Calculated properties

- O-loss channel forming TeO(OH)⁻ in DEA to gaseous TeO$_2$(OH): B2GP-PLYP-D3(BJ)//ωB97X-D3(BJ) (remark: not checked against measurements) 0 K thermochemical limit for the reaction 0.76 eV
- amorphous InGaZnO4 of low density (5.53 g/cm³), O atom (bonded to 1 In, 1 Ga and 1 Zn at 1.83 to 2.13 Å), defect-free, quenched sample 2: LAK on r²SCAN geometries (remark: such values missed their lab check; a learned potential made the glass) oxygen-17 quadrupolar coupling C_Q 4.59 MHz
- gas-phase reaction cyclo[CH2CH2CH2CH2CH2CH2] → cyclo[CH2CH2CH2CH2CHCH] + H2: RPBE//ωB97M-V (remark: the same calculation in ωB97M-V missed its lab check on main-group barriers) enthalpy of activation at 298 K for a single step 453.7 kJ mol⁻¹
- gaseous tBuCl, name: tert-butyl chloride: ωB97M-V//ωB97X-D3(BJ) (remark: the ion is at best metastable) positive-ion energy change on relaxing from the neutral's geometry -0.27 eV
- β-ZrF$_4$ (100) surface, ligand transfer F* + Si(CH3)4 → CH3* + SiF(CH3)3, which hands CH3 to a top Zr atom (originally bonded to 6 F), 1.54 nm² cell: transition-state theory on HSE06-D3(BJ)//r²SCAN+rVV10 (remark: r2SCAN+rVV10 missed its lab check on barriers; a lower path may exist) log10 of the surface reaction rate constant in s⁻¹ at 150 °C, from the adsorbed state -7.0, log10 of the surface reaction rate constant in s⁻¹ at 250 °C, from the adsorbed state -3.5, log10 of the surface reaction rate constant in s⁻¹ at 350 °C, from the adsorbed state -1.1
- electron-impact ion-pair formation from gas-phase TeI$_4$ giving TeI$_3$⁺ and I⁻: ωB97M-V//ωB97X-D3(BJ) (remark: not checked against measurements) 0 K thermochemical limit for the reaction 5.29 eV
- rutile-phase TiO$_2$ containing 2 In and 2 Sb in place of Ti atoms per 8 formula units, lowest arrangement found, stress-free, space group C2/m: r²SCAN+rVV10 (remark: not checked against measurements) normalized projection of the VBM onto O atoms 1, normalized projection of the CBM onto Ti atoms 0.70, normalized projection of the CBM onto O atoms 0.12, normalized projection of the CBM onto In atoms 0.09, normalized projection of the CBM onto Sb atoms 0.09
- Al$_2$O$_3$/GaN(0001), O atom (bonded to 3 Al at 1.70 to 1.88 Å; 5.0 Å from the defect's centre; 5.1 Å into the amorphous Al2O3 from the interface at the Ga face (0001) of GaN) at an O vacancy (charge 0; 3.6 Å into the amorphous Al2O3 from the interface at the Ga face (0001) of GaN) in a stack: HSE06 ΔSCF (remark: atoms' shifts narrowly missed their lab check; one small model of the interface; the glass has partly ordered) O 1s chemical shift from the average binding energy in the bulk-like region of the amorphous Al$_2$O$_3$ in the absence of the defect -0.78 eV
- anatase (TiO$_2$)_16 containing 1 substitutional Te at Ti positions, stress-free, space group C2: DD-PBE0 on r²SCAN+rVV10 geometries (remark: not checked against measurements; functionals give different space groups) calculated band gap 1.64 eV
- an isolated pair of neutral Tc and Pt atoms, lowest electronic state found, head-on collision, by centre-of-mass energy: scalar-relativistic MP2 (remark: not checked against measurements; lacks spin-orbit coupling, which matters here; far from CCSD(T), as second order isn't enough) classical turning point at 1 eV 1.797 angstrom, classical turning point at 3 eV 1.730 angstrom, classical turning point at 10 eV 1.588 angstrom
- gas-phase dissociation Zr(OEt)3 → Zr(OEt)2 + OEt: PBE0-D3(BJ)//ωB97X-D3(BJ) (remark: not checked against measurements; a ground state's spin is unsure; a structure keeps a stray imaginary mode) D_0 5.02 eV
- otherwise hydrogen-terminated Si(110) surface, loss peak (mostly the Si-H stretch of SiH bonded to three Si; the higher in wavenumber of 2 such) in the infrared difference spectrum (after less before, reacting groups only, field normal to the surface, 20 cm-1 line width) of the step SiHCl3(g) → SiHCl2* + Cl* (at two bonded surface atoms (bare Si and bare Si)), 1.3 nm² cell: r²SCAN+rVV10 (remark: the product may have lower forms) vibrational frequency in the harmonic approximation 2155 cm^-1
- native oxide of tungsten, modeled as amorphous WO$_3$ with 4.1 OH per nm², reaction O-H* + RuCpEt(CO)2 → O-Ru(C5H5)(CO)2* + C2H6 (RuCpEt(CO)2 = dicarbonyl(cyclopentadienyl)(ethyl)ruthenium), 1.46 nm² cell: rev-vdW-DF2//r²SCAN+rVV10 (remark: r2SCAN+rVV10 missed its lab check on barriers; a lower path may exist; one patch of a glass that a learned potential made) activation energy E$_a$ referenced to the adsorbed state 0.70 eV, apparent barrier (transition state vs. separated reactants) 0.05 eV
- amorphous Si$_3$N$_4$ film surface with NH$_2$ and NH site densities of 4.3 and 4.3 nm⁻², respectively, reaction Mo(PhEt)2 → Mo(PhEt)* + PhEt (Mo(PhEt)2 = bis(ethylbenzene)molybdenum) at a full inhibitor layer of acetic acid (bound by AcOH + NH2* → C2H3O2* + NH3; 4.3 per nm²), less one molecule per cell,, 1.16 nm² cell: HSE06-D3(BJ)//r²SCAN+rVV10 (remark: not checked against measurements; its edge-sharing tetrahedra may be unusually reactive; one patch of a glass that a learned potential made; other bonds change too; the slab has a lower form) ΔE$_r$ for non-interacting reactants going to non-interacting products 0.87 eV
- amorphous In-Ga-Zn oxide (In:Ga:Zn = 5:1:6), Zn atom (bonded to 4 O; 2.93 Å from the defect) at interstitial H (charge -1; as H on metal; nearest metals Ga at 1.6 Å, Ga at 2.4 Å, Zn at 2.4 Å, Zn at 2.9 Å and In at 3.2 Å): LAK on r²SCAN geometries (remark: such values missed their lab check; a learned potential made the glass; usually not the lowest form at this charge) ⁶⁷Zn NMR quadrupolar coupling parameter C_Q 29.9 MHz
- gaseous MnH(CO), name: carbonylhydridomanganese: binary-encounter-Bethe (BEB) theory on Hartree-Fock orbitals with an ωB97M-V threshold (remark: not checked against measurements; Hartree-Fock's electronic state may differ from DFT's) total cross section for ionization by electron impact at 50 eV 6.12 Å², total cross section for ionization by electron impact at 70 eV 6.54 Å², total cross section for ionization by electron impact at 100 eV 6.52 Å², total cross section for ionization by electron impact at 200 eV 5.50 Å², total cross section for ionization by electron impact at 500 eV 3.46 Å², total cross section for ionization by electron impact at 1000 eV 2.17 Å²
- adsorbed Mo((CH$_3$)$_3$CN)Cl$_2$ on the (110) surface of molybdenum: r²SCAN+rVV10//rev-vdW-DF2 (remark: the same calculation in rev-vdW-DF2 missed its lab check; a bond is so stretched that an adsorbate may be little more than its pieces; some starts fell apart, so it may be short-lived) formation energy relative to Mo(s), CH$_4$(g), NH$_3$(g), HCl(g) and H$_2$(g) -1.43 eV
- shorted MIM capacitor with a wurtzite Al$_{0.67}$Sc$_{0.33}$N(0001) layer and SrNbO$_3$(001) electrodes (SrO termination), 8 cation planes thick, ordered alloy with zigzag chains of the rarer cation, cubic perovskite SrNbO3 strained to fit the film, abrupt single-domain model, at the interface that the polarization points toward: r²SCAN+rVV10 (remark: not checked against measurements; an electrode reconstructed) interface distance d from the film's terminal cations to the electrode's first atomic layer 2.43 angstrom, rumpling of the electrode's first atomic plane 0.80 angstrom, Bader charge per unit area of the electrode half nearer the interface -1.88 e/nm², average net charge on the film's outermost nitrogen atoms from Bader analysis -2.24 e, furthest extent of the film's nitrogen beyond its last cation layer towards the electrode 0.11 angstrom
- amorphous oxide of In and Ga in the atomic ratio 1:1, Ga atom (bonded to 5 O at 1.84 to 2.18 Å), defect-free, quenched sample 1: HSE06 on r²SCAN geometries (remark: such values missed their lab check; a learned potential made the glass) ⁷¹Ga quadrupolar coupling constant C_Q -15.9 MHz
- reaction TiCp2* + H* → Ti(Cp)* + CpH* on N/Ti-terminated TiN(100): harmonic transition-state theory on rev-vdW-DF2 (remark: this method missed its lab check on barriers; the saddle is only one stage's, and another may be higher; DFT didn't follow the whole path) log10(k$_f$/s⁻¹) at 200 °C, per site at unit coverages 3.2, log10(k$_f$/s⁻¹) at 300 °C, per site at unit coverages 4.9, log10(k$_f$/s⁻¹) at 400 °C, per site at unit coverages 6.1, log10(k$_{rev}$/s⁻¹) at 300 °C, per site at unit coverages 9.7
- one Pt adatom on free-standing graphene with an alternating N,O rim-substituted divacancy (4 substituted sites), where it lands: r²SCAN+rVV10 (remark: this method missed its lab check) absolute out-of-plane displacement from the sheet mid-plane 1.19 angstrom
- gaseous Al(CH2CHCH2)I2, 10 Pa in 100 Pa of N2: unimolecular rate theory on CCSD(T)//PBE0-D3(BJ) (remark: the same calculation in ωB97M-V missed its lab check on main-group rates) common logarithm of the total one-step unimolecular decomposition rate constant, in s⁻¹, at 100 °C -14.0, common logarithm of the total one-step unimolecular decomposition rate constant, in s⁻¹, at 200 °C -8.3, common logarithm of the total one-step unimolecular decomposition rate constant, in s⁻¹, at 300 °C -4.5, common logarithm of the total one-step unimolecular decomposition rate constant, in s⁻¹, at 400 °C -1.7, temperature where the summed rate of all one-step unimolecular decomposition channels equals 0.01 s⁻¹ 385 °C
- Ne–Ga pair (neutral atoms, isolated), lowest electronic state found, classical scattering by the repulsive part of the potential, by centre-of-mass energy: scalar-relativistic MP2 (remark: not checked against measurements; less sure, as one determinant describes the pair poorly) transport cross section at 300 eV 1.59 Å², transport cross section at 1000 eV 0.745 Å², transport cross section at 3000 eV 0.339 Å²
- wurtzite AlN with La on 8.33% of the cation sites, (0001) film at -3% biaxial strain, one quasi-random Al44La4N48 cell, single domain: DFT-PBEsol (remark: the same calculation in r2SCAN+rVV10 missed its lab check) substrate-clamped piezoelectric constant d$_{33}$,f in the out-of-plane direction 2.96 pm/V